Computed values

Task: estimate the transition-state theory on optB88-vdW//r2SCAN+rVV10 result for Mo(C6H6)2 adsorbed on a full inhibitor layer of acetic acid (bound by AcOH → C2H3O2* + ½ H2; 7.4 per nm²) on bare tungsten(110) (cell footprint 1.48 nm², gas pressure set to 10 Pa) (remark: not checked against measurements; a structure isn't fully relaxed; with estimated vibrations).
Answer: log10 of the equilibrium fractional coverage by the intact molecule, ignoring reactions (250 °C) -8.3

Task: estimate the r²SCAN result for a silicon substitutional on nitrogen (Si_N) in GaN (gallium nitride) (total spin moment of 1 μB in the +4 charge state and 0 μB in the +3 charge state, with a metastable structure in the +4 charge state) (remark: it has rearranged away from the named sites; one charge is never the lowest (negative U); the same atoms are lower as another defect; an unsure charge correction; such energies were too low in their lab check).
Answer: vertical emission energy if radiative (electron capture at charge +4) 1.60 eV and vertical photoionization energy (hole release from charge +4) 0.76 eV

Q: What does r²SCAN give for an O atom (neighbours Zn at 1.91 Å (which has 4 O), Zn at 1.95 Å (4 O), Zn at 2.08 Å (5 O), In at 2.15 Å (5 O); 4.81 Å from the defect) at interstitial H (charge 0; as H on metal; nearest metals Zn at 1.7 Å, Zn at 1.7 Å, Zn at 2.6 Å, Zn at 3.3 Å and Ga at 3.4 Å) in amorphous In-Ga-Zn-O (In:Ga:Zn = 1:3:6) (remark: a learned potential made the glass; the structure isn't a minimum in HSE06; this form is never the stable one in HSE06)?
A: The net s spin on the atom (in its PAW sphere) is 0.002 electrons and the net p spin on the atom (in its PAW sphere) is 0.088 electrons.

Task: estimate the RPBE//rev-vdW-DF2 result for CH₃NCH_ad → CH₃NC_ad + H_ad on the (010) facet of ScSi terminated by both Sc and Si (axis lengths c < a < b).
Answer: activation barrier from the adsorbed reactant 0.82 eV

Task: estimate the r2SCAN-D4/SMD//B3LYP-D4 with 12 explicit outer waters result for the reduction [SnCl(OH)₄(H₂O)]⁻ + 2 H⁺ + 2 e⁻ → [SnCl(OH)₂]⁻ + 3 H₂O in aqueous solution (remark: the method's mean absolute error on like measurements is 0.30 V).
Answer: standard reduction potential vs SHE 0.04 V

Task: estimate the GGA-PBEsol result for the vacancy–fluorine complex (V_O–F_O) in m-hafnia (lowest-energy structure on the migration pathway) (remark: the pair may not be bound; a rival form or path lies close; not checked against measurements).
Answer: relaxation volume (charge +3, Fermi level at the valence band top) -1.9 Å³ and relaxation volume (charge +3, Fermi level at the conduction band bottom) 2.5 Å³

Q: What does r2SCAN with semicore states give for an O atom (bonded to 2 In and 1 Ga at 1.81 to 2.23 Å) in amorphous In-Ga-Zn-O (In:Ga:Zn = 5:1:6) (sample 2, generated by quenching, no defect introduced) (remark: such values missed their lab check; a learned potential made the glass)?
A: The quadrupole coupling C_Q of ¹⁷O is 4.53 MHz.

Task: estimate the r2SCAN+rVV10 result for diethyl sulfide adsorbed on amorphous Si3N4 with 4.3 NH2 and 4.3 NH per nm² (1.16 nm² cell) (remark: one patch of a glass that a learned potential made; the slab has a lower form).
Answer: change in the cell's dipole moment on adsorption (positive if its positive end points outward) 0.09 e Å, zero-point correction to the adsorption energy 0.02 eV and harmonic entropy of adsorption (250 °C, 1 bar) -155 J/(mol K)

Task: estimate the ωB97M-V/SMD//B3LYP-D4 with no outer waters result for Cu(CH₄N₂S)(H₂O)₅²⁺ (aq) (octahedral, doublet, ligand bound by 1 S; ligand, in any protonation state: thiourea) (remark: a structure keeps a stray imaginary mode).
Answer: intrinsic atomic orbital charge on Cu 1.34 e, intrinsic atomic orbital charge on the thiourea ligand 0.23 e, mean intrinsic atomic orbital charge per water ligand 0.08 e, intrinsic atomic orbital charge on the most positive H 0.438 e and spin population on Cu 0.72

Task: estimate the r2SCAN on r2SCAN+rVV10 geometries result for a substrate-free film of 6 cation layers cut parallel to (101̄0) from a wurtzite-type ZnO crystal (P63mc) (2 by 1 cell, each surface having taken up 1 NH₃ for every 34 Å²) (remark: not checked against measurements; sensitive to the arrangement of H).
Answer: magnitude of the difference between its faces' vacuum levels 0.03 eV

Task: estimate the PBEsol on r2SCAN+rVV10 geometries result for a free-standing (110) film of 8 cation layers cut from monoclinic (P21/c) ZrO2 (2×1 cell, bare) (remark: not checked against measurements).
Answer: surface energy (mean of both faces) 1.37 J/m², energy relative to the bulk monoclinic (P21/c) phase 412.6 meV per cation and magnitude of the difference between its faces' vacuum levels 0.00 eV

Q: What does transition-state theory with Eckart tunneling on PBE0-D3(BJ)//ωB97X-D3(BJ) give for the gas-phase formation of ReHF₅ and SiH₃SiH₂F from ReF₆ and Si₂H₆ via ligand exchange (remark: not checked against measurements; strong spin-orbit coupling is left out)?
A: The log10 of the rate constant in cm³ molecule⁻¹ s⁻¹ (100 °C, high-pressure limit) is -25.0, the log10 of the rate constant in cm³ molecule⁻¹ s⁻¹ (200 °C, high-pressure limit) is -22.7, the log10 of the rate constant in cm³ molecule⁻¹ s⁻¹ (300 °C, high-pressure limit) is -21.2 and the log10 of the rate constant in cm³ molecule⁻¹ s⁻¹ (400 °C, high-pressure limit) is -20.1.

Task: estimate the DD-PBE0 result for Cl on O's site in amorphous InGaZnO4 (at an O site originally bonded to Zn at 1.97 Å, In at 2.06 Å, In at 2.20 Å, In at 2.21 Å, Fermi level at the conduction band minimum, against ½Cl2 and ½O2) (remark: a learned potential made the glass; not checked against measurements; one site in one model).
Answer: formation energy (charge +1) 2.42 eV and formation energy (charge -1) 2.43 eV

Q: What does RPBE//rev-vdW-DF2 give for SiHN(CH₃)₂* dissociation to N(CH₃)₂* + SiH* on NbSi₂(101̄2)-Si (remark: the barrier may be too low, as DFT didn't follow the whole path)?
A: The activation barrier from the adsorbed reactant is 0.25 eV.

Q: What does r2SCAN+rVV10 give for the reaction O-H* + HfI4 → O-HfI3* + HI at a full inhibitor layer of butylphosphonic acid (bound by BuPO3H2 + OH* → PC4H10O3* + H2O; 3.4 per nm²), less one molecule per cell, on OH-terminated amorphous SiO₂ (4.1 OH nm⁻²) (slab cell with a surface area of 1.45 nm²) (remark: not checked against measurements; one patch of a glass that a learned potential made; the slab has a lower form)?
A: The reaction energy (from the separated reactants to the adsorbed products) is -0.64 eV.

Task: estimate the scalar-relativistic MP2 result for an isolated pair of neutral Tc and Ru atoms (lowest electronic state found, classical scattering by the repulsive part of the potential, by centre-of-mass energy) (remark: not checked against measurements; less sure, as one determinant describes the pair poorly; far from CCSD(T), as second order isn't enough).
Answer: momentum-transfer cross section (at 100 eV) 4.36 Å², momentum-transfer cross section (at 300 eV) 2.98 Å², momentum-transfer cross section (at 1000 eV) 1.78 Å² and momentum-transfer cross section (at 3000 eV) 0.957 Å²

Task: estimate the PBEsol ΔSCF on r2SCAN+rVV10 geometries result for a C atom (bonded to 3 H and S) of intact adsorbed MeSH on bare NiAl(110) (coverage 1.08 per nm²) (remark: not checked against measurements).
Answer: core-level C 1s binding-energy shift (relative to C bonded to 3 H and S in gaseous MeSH, after adding the adsorbate-free surface's work function) -1.58 eV

Q: What does rev-vdW-DF2//r2SCAN+rVV10 give for the reaction Ru(tmm)(CO)3 → Ru(tmm)(CO)2* + CO* (Ru(tmm)(CO)3 = tricarbonyl(trimethylenemethane)ruthenium) at a full inhibitor layer of hexanethiol (bound by HexSH → C6H13S* + ½ H2; 6.1 per nm²), less one molecule per cell, on bare copper(111) (slab cell with a surface area of 1.48 nm²) (remark: not checked against measurements; an unconfirmed saddle; the inhibitors move aside, over an unknown barrier)?
A: The transition-state energy (relative to the separated reactants) is 2.59 eV, the activation barrier (from the adsorbed state) is 3.08 eV and the shift of the transition-state energy by the inhibitor (inhibited less uninhibited surface, each at its best site) is 2.66 eV.

Q: What does harmonic transition-state theory on rev-vdW-DF2 give for the surface reaction SiI(ads) → I(ads) + Si(ads) on Si-terminated t-MoSi₂(112), t = tetragonal (remark: this method missed its lab check on barriers)?
A: The log10 of the backward rate constant in s⁻¹ (300 °C, per site at unit coverages) is 6.4.

Q: What does LAK on r2SCAN geometries give for an O atom (bonded to 1 In and 3 Zn at 1.96 to 2.21 Å) in amorphous In-Ga-Zn-O (In:Ga:Zn = 2:1:2) (sample 4, generated by quenching, no defect introduced) (remark: such values missed their lab check; a learned potential made the glass; the sign means little, as η is near 1)?
A: The quadrupole coupling C_Q of ¹⁷O is -3.30 MHz.

Q: What does HSE give for an O vacancy near the interfaces of HfO₂ over SiO₂ on Si(001) (2.7 Å into the amorphous HfO2 from interface 2, the first interface of SiO2 with HfO2, at a site bonded to 3 Hf, Fermi level at the VBM of Si, against O2 molecules) (remark: one site in one model; not checked against measurements)?
A: The formation energy (charge +1) is 5.83 eV and the formation energy (charge 0) is 6.61 eV.

Task: estimate the B3LYP-D4/C-PCM result for the second intermediate in the aqueous oxidation of the Ge-Si bond of Ge(SiH3)F2-SiH3 (a cluster model of SiGe) by HO2⁻ (3 further explicit waters, etchant at 1 mol/L, multistep oxidation; at this point: with the bond broken and nothing in its place).
Answer: Ge-Si distance (bond to the leaving group) 4.019 Å

Q: What does r2SCAN+rVV10 give for germanium-doped wurtzite GaN (18.8% of the cation sites) with 6.25% compensating cation vacancies (σ = 0, single SQS configuration, Ga₃₆Ge₉N₄₈) (remark: not checked against measurements)?
A: The longitudinal sound speed along c at open circuit is 7.83 km/s.

Task: estimate the r2SCAN+rVV10//rev-vdW-DF2 result for the decomposition of surface-bound RuH₂(PF₃)₃ to surface-bound RuH(PF₃)₃ and hydrogen adatom on Ru(0001) (remark: the same calculation in rev-vdW-DF2 missed its lab check).
Answer: activation barrier from the adsorbed reactant 0.14 eV